Calculated properties

| Crystal | Symmetry | Case | Theory | Remark | Isotropic ⁶⁹Ga hyperfine coupling a [MHz] | Axial ⁶⁹Ga hyperfine coupling b (A∥ = a + 2b) [MHz] |
|---|---|---|---|---|---|---|
| beta-Ga2O3 | - | Ni on the Ga site, charge -1, spin 1, on the Ga site with 6 O at a mean 2.00 Å, about Cs symmetry, nucleus: Ga with 4 O at 1.80 to 1.88 Å, 3.35 Å from the atom with the most spin, mean of 2 alike | PBEsol on HSE06 geometries | the isotropic part lacks core polarization | 13.1 | 0.95 |
| wurtzite GaN | P63mc | Ni on Ga's site, charge -1, spin 1, about C1 symmetry, nucleus: Ga with 4 N at 1.91 to 1.96 Å, 3.13 Å from the atom with the most spin | PBEsol on HSE06 geometries | the isotropic part lacks core polarization | 11.9 | 1.26 |
| monoclinic InGaZnO4 | P2/m | Sn on the Ga site complexed with a Zn vacancy, Ga and Zn ordered in rows, charge 0, spin 1/2, about C1 symmetry, nucleus: Ga with 5 O at 1.86 to 2.18 Å, 4.46 Å from the atom with the most spin | r2SCAN on HSE06 geometries | this charge is never the stable one; the isotropic part lacks core polarization; in a test radical the isotropic part was over 25% off the all-electron value | -9.30 | 0.33 |
| ZB GaAs | - | N on the As site complexed with a Ga vacancy, charge -2, spin 1/2, about C1 symmetry, nucleus: Ga with 4 As at 2.44 to 2.47 Å, 2.44 Å from the atom with the most spin | DFT-HSE06 | the isotropic part lacks core polarization | -38.7 | 2.31 |